| compound | space group | case | functional | electron affinity χ from a semilocal functional [eV] | E_vac − E_VBM (semilocal DFT) [eV] | measured |
|---|---|---|---|---|---|---|
| Be2Al3As3I4(0 1 0) slab | C222_1, #20 | - | r²SCAN+rVV10 | 3.08 | 5.27 | - |
| YInF6(0 1 0) slab | P2_1/m, #11 | - | r²SCAN+rVV10 | 4.23 | 9.80 | - |
| In2AlAsSe3 | Cm | (010) surface | r²SCAN+rVV10 | 4.48 | 5.52 | - |
| Tl2TeI4(1 0 1) slab | I4/mmm, #139 | - | r²SCAN+rVV10 | 4.05 | 5.31 | - |
| Cu4TiS4 | I-42m | (001) surface | r²SCAN+rVV10 | 4.63 | 6.22 | - |
| AgAlP2S6(0 0 1) slab | C2, #5 | - | r²SCAN+rVV10 | 3.84 | 5.93 | - |
| PbInF7(0 0 1) slab | P-1, #2 | - | r²SCAN+rVV10 | 7.97 | 10.51 | - |
| wurtzite ZnTe | P63mc | (10-10) surface | r²SCAN+rVV10 | 3.34 | 5.32 | ZnTe (cubic): ionisation energy = 5.76 eV (298 K, photoelectric threshold); ZnTe (cubic, F-43m): electron affinity = 3.5 eV |